DFT results

We ran r²SCAN on La2YRh4Sb3 [P-4m2] and found that its average atomic basin volume of lanthanum from Bader analysis is 22.9 Å3, its average atomic basin volume of yttrium from Bader analysis is 15.6 Å3, its average atomic basin volume of rhodium from Bader analysis is 22.6 Å3 and its average atomic basin volume of antimony from Bader analysis is 23.9 Å3.

We ran r²SCAN+rVV10 on Na2HgGeS4 [I-4] and found that its average atomic basin volume of sodium from Bader analysis is 10.5 Å3, its average atomic basin volume of mercury from Bader analysis is 24.9 Å3, its average atomic basin volume of germanium from Bader analysis is 13.0 Å3 and its average atomic basin volume of sulfur from Bader analysis is 34.2 Å3.